We ran r2SCAN+rVV10 on GeAs<sub>4</sub>Te<sub>7</sub> (space group P-3m1) (remark: has imaginary modes) and found that its min. phonon freq. (imag. as negative) is -57 cm-1 and its max. phonon frequency is 203 cm-1. We ran r2SCAN on SrTiSiO<sub>5</sub> (space group C2/c) (remark: has imaginary modes) and found that its min. phonon freq. (imag. as negative) is -13 cm-1, its max. phonon frequency is 999 cm-1 and its highest longitudinal-optic mode frequency at the Brillouin zone centre is 983 cm-1. We ran r2SCAN+rVV10 on RbCuCl3 (space group P63/mmc) (remark: has imaginary modes) and found that its min. phonon freq. (imag. as negative) is -268 cm-1. When Ba<sub>3</sub>CaCo<sub>2</sub>O<sub>8</sub> (space group P-3m1) is calculated with r2SCAN+U (remark: has imaginary modes), the min. phonon freq. (imag. as negative) is -67 cm-1, the max. phonon frequency is 819 cm-1 and the highest longitudinal-optic mode frequency at the Brillouin zone centre is 806 cm-1. We ran r2SCAN on Cs<sub>2</sub>Na<sub>12</sub>S<sub>7</sub> (space group P-3) (remark: has imaginary modes) and found that its min. phonon freq. (imag. as negative) is -53 cm-1, its max. phonon frequency is 305 cm-1 and its highest longitudinal-optic mode frequency at the Brillouin zone centre is 305 cm-1. When GeAs<sub>4</sub>Se<sub>7</sub> (space group P-3m1) is calculated with r2SCAN+rVV10 (remark: has imaginary modes), the min. phonon freq. (imag. as negative) is -59 cm-1 and the max. phonon frequency is 251 cm-1. We ran r2SCAN on CaPd2F8 (space group C2/m) (remark: has imaginary modes) and found that its min. phonon freq. (imag. as negative) is -21 cm-1, its max. phonon frequency is 651 cm-1 and its highest longitudinal-optic mode frequency at the Brillouin zone centre is 650 cm-1. We ran r2SCAN on GeTa(PO<sub>4</sub>)<sub>3</sub> (space group R3c) (remark: has imaginary modes) and found that its min. phonon freq. (imag. as negative) is -43 cm-1 and its max. phonon frequency is 1291 cm-1. We ran r2SCAN+rVV10 on CsPbPS<sub>4</sub> (space group Pnma) (remark: has imaginary modes) and found that its min. phonon freq. (imag. as negative) is -38 cm-1, its max. phonon frequency is 588 cm-1 and its highest longitudinal-optic mode frequency at the Brillouin zone centre is 587 cm-1. We ran r2SCAN on La<sub>3</sub>(SeO<sub>3</sub>)<sub>4</sub>F (space group P6<sub>3</sub>mc) (remark: has imaginary modes) and found that its min. phonon freq. (imag. as negative) is -14 cm-1, its max. phonon frequency is 862 cm-1 and its highest longitudinal-optic mode frequency at the Brillouin zone centre is 862 cm-1. When Sr3Mn2NbO9 (space group P-3m1) is calculated with r2SCAN+U (remark: has imaginary modes), the min. phonon freq. (imag. as negative) is -271 cm-1 and the max. phonon frequency is 860 cm-1. When Pr<sub>3</sub>IrO<sub>7</sub> (space group Cmcm) is calculated with r2SCAN (remark: has imaginary modes), the min. phonon freq. (imag. as negative) is -374 cm-1. When ordered Ba<sub>0.5</sub>Sr<sub>0.5</sub>O<sub>2</sub> (space group C2/m) is calculated with r2SCAN (remark: has imaginary modes), the min. phonon freq. (imag. as negative) is -124 cm-1 and the max. phonon frequency is 910 cm-1. When YFeIrO6 (space group P-31c) is calculated with r2SCAN+U (remark: has imaginary modes), the min. phonon freq. (imag. as negative) is -24 cm-1. When CaTiN<sub>2</sub> (space group P4/nmm) is calculated with r2SCAN (remark: has imaginary modes), the min. phonon freq. (imag. as negative) is -22 cm-1, the max. phonon frequency is 877 cm-1 and the highest longitudinal-optic mode frequency at the Brillouin zone centre is 877 cm-1. When TlUS3 (space group Pm-3m) is calculated with r2SCAN+rVV10 (remark: has imaginary modes), the min. phonon freq. (imag. as negative) is -66 cm-1, the max. phonon frequency is 437 cm-1 and the highest longitudinal-optic mode frequency at the Brillouin zone centre is 397 cm-1. When Ca<sub>3</sub>Ag<sub>8</sub> (space group Im-3m) is calculated with r2SCAN (remark: has imaginary modes), the min. phonon freq. (imag. as negative) is -10 cm-1 and the max. phonon frequency is 185 cm-1. When RbNdTa2O7 (space group P4/mmm) is calculated with r2SCAN (remark: has imaginary modes), the min. phonon freq. (imag. as negative) is -156 cm-1 and the max. phonon frequency is 943 cm-1. We ran r2SCAN+rVV10 on BaAcAgS<sub>3</sub> (space group Cmcm) (remark: has imaginary modes) and found that its min. phonon freq. (imag. as negative) is -27 cm-1 and its max. phonon frequency is 272 cm-1. We ran r2SCAN on tetragonal NdRu2P2 (space group I4/mmm) (remark: has imaginary modes) and found that its min. phonon freq. (imag. as negative) is -39 cm-1 and its max. phonon frequency is 401 cm-1. We ran r2SCAN on BaCuMnS<sub>3</sub> (space group Cmcm) (remark: has imaginary modes) and found that its min. phonon freq. (imag. as negative) is -50 cm-1 and its max. phonon frequency is 320 cm-1. When DyRhIn (space group P-62m) is calculated with r2SCAN (remark: has imaginary modes), the min. phonon freq. (imag. as negative) is -25 cm-1 and the max. phonon frequency is 199 cm-1. When CuNb<sub>13</sub>O<sub>33</sub> (space group C2/m) is calculated with r2SCAN (remark: has imaginary modes), the min. phonon freq. (imag. as negative) is -130 cm-1, the max. phonon frequency is 1027 cm-1 and the highest longitudinal-optic mode frequency at the Brillouin zone centre is 1003 cm-1. We ran r2SCAN on BaCa<sub>2</sub>PdO<sub>5</sub> (space group Immm) (remark: has imaginary modes) and found that its min. phonon freq. (imag. as negative) is -317 cm-1.